DFT results

[r2SCAN+rVV10] Sn(NMe2)4 adsorbed on a free monolayer of MoS2, coverage 0.72 per nm², intact: shortest non-bonded adsorbate H to surface S distance = 2.80 Å, largest change in Sn-N bond length on adsorption = 0.012 Å